According to r2SCAN+rVV10, initially bare AlN(10-10), after adsorbing 6.5 Cl per nm² (0.93 nm² cell) (remark: a rebuilt layer, which a real surface needn't reach; from a provisional projection) has an arithmetic mean of the Cl-Al ICOHP over added Cl atoms bonded to 1 Al of -7.14 eV and a ⟨ICOBI⟩(Cl–Al), added Cl, CN_Al = 1 of 0.83.